Computed values

formula; symmetry; system; theory; remark; result
rhombohedral Cd4Se3SnTe2; R3m; on the lattice of Pb4SnSe3Te2; PET-OMAD-S (machine-learned potential); doubtful: a control may not isolate what it is meant to, or may not be quite as described; lowest zone-center optical phonon frequency (negative if imaginary) -39.61 1/cm
monoclinic Cu3La2O6Y; C2/m; -; HSE06; -; computed E_gap 3.81 eV
tetragonal CuTaZn2; P4mm; -; PBEsol; -; Debye temperature ΘD from the average sound velocity 333.4 K
MgHg2ZnS4; R3m; -; optB88-vdW; -; enthalpy of formation -0.72 eV atom⁻¹
cubic CsCu; Pm-3m; on the lattice of CsAu; PBEsol; -; computed E_gap 0.00 eV
Al2BP2As; P3m1; -; PBEsol; -; "hole effective mass (harmonic mean over directions) 0.279 mₑ; G_Hill 55.12 GPa; Hill-averaged Young's modulus 138.5 GPa; elastic constant C11 168.4 GPa; elastic constant C12 50.67 GPa"
GeSi7C2; R3m; -; r2SCAN; -; volume 16.4 Å³ per atom
monoclinic Al4La4SSe; C2/m; -; SevenNet-l3i5 (machine-learned potential); -; enthalpy of formation -1.12 eV atom⁻¹
tetragonal SiTiZn2; P4/mmm; +1% biaxial strain in the (001) plane; rSCAN; -; volume 14.2 Å³ per atom
orthorhombic CaMg2SSe2; Imm2; -; PBEsol; -; incompressibility 62 GPa
InGaAs2; Cm; +0.75% biaxial strain in the (001) plane; r2SCAN; -; "cell parameter a 15.54 Å; lattice constant b 4.178 Å; c-axis lattice parameter 7.191 Å; mass density 5.385 g/cm³; mean nearest-neighbour distance 2.513 Å; shortest bond length from In to its first coordination sphere 2.606 Å"
orthorhombic Hg3Te4Zn; Amm2; -; PBEsol; without LO-TO splitting; highest-frequency Γ mode without LO–TO splitting 169 1/cm
tetragonal AsCaSn2; P4/mmm; -; PBEsol+D3(BJ); doubtful; average band velocity magnitude at EF 7.848 10⁵ m/s
TiAu4; I4/m; +2.4% biaxial strain in the (110) plane; LDA; -; volume 16.7 Å³ per atom
monoclinic CdPb3Te4; C2/m; -; PBEsol; -; Debye temperature ΘD from the average sound velocity 165.5 K
tetragonal Al2CuRh3; P4/mmm; -; r2SCAN; -; "cell parameter a 2.965 Å; c-axis lattice parameter 8.893 Å; mass density 9.052 g/cm³; mean nearest-neighbour distance 2.544 Å"